DFT results

Task: estimate the r²SCAN+U result for CsCuFeF6 in C2/m.
Answer: total magnetic moment per atom 0.0 μB/atom

Q: What does r²SCAN give for Pt2CdZn3 in Cmmm?
A: The calculated density is 10.56 g/cm³, the energy relative to competing phases is 23 meV atom⁻¹, the cohesive energy (E_coh) is 3.27 eV/atom and the D(EF) is 0.25 per eV per atom.

Task: estimate the r²SCAN+rVV10 result for NbCo2Au in Fm-3m.
Answer: total magnetic moment per atom 0.0 μB/atom

Task: estimate the GGA-PBE result for Ti2MoB6 in P6/mmm.
Answer: heat of formation -0.8 eV/atom

Q: What does GGA-PBE give for Ta5RuB4 in P4/m?
A: The heat of formation is -0.7 eV/atom.

Task: estimate the HSE06 result for CsLiIn in I-42m.
Answer: calculated energy band gap 0.7 eV

Q: What does r²SCAN give for K3IrO2 in P42/mnm?
A: The total magnetic moment per atom is 0.3 μB/atom.

Q: What does r²SCAN give for ZrBeP in P6_3/mmc?
A: The calculated density is 5.30 g/cm³, the energy relative to competing phases is 164 meV atom⁻¹, the cohesive energy (E_coh) is 5.18 eV/atom and the D(EF) is 0.47 per eV per atom.

Q: What does r²SCAN give for SrMnCoSi2 in P4/mmm?
A: The max. atomic moment is 3.51 Bohr magnetons, the saturation magnetisation μ_0M_s is 0.06 T, the modulus of the electron spin polarization P(EF) is 18 % and the energy of the lowest non-ferromagnetic order relative to the ferromagnetic state is -98 meV per magnetic atom.

Q: What does r²SCAN+rVV10 give for VSCl in P-3m1?
A: The V/N is 20 A^3/atom.

Q: What does r²SCAN+U give for FeMo2O6 in P-42_1m?
A: The total magnetic moment per atom is 0.0 μB/atom.

Task: estimate the r²SCAN+rVV10 result for RbCu3O4 in P4/mmm.
Answer: max. atomic moment 0.53 Bohr magnetons, saturation magnetisation μ_0M_s 0.00 T and energy of the lowest non-ferromagnetic order relative to the ferromagnetic state -98 meV per magnetic atom